Calculated properties

| Crystal | Symmetry | Functional | Result |
|---|---|---|---|
| Mg4SnC2Sb | No. 187 | PBEsol | calculated band-gap energy 0.00 eV |
| Ta4Zr | No. 2 | PBEsol | near-Fermi-level density of states (DOS, window half-width ≈ 0.4 eV) 1.363 states/eV per atom; highest Γ-point phonon frequency of the simulation cell 169.6 cm^-1 |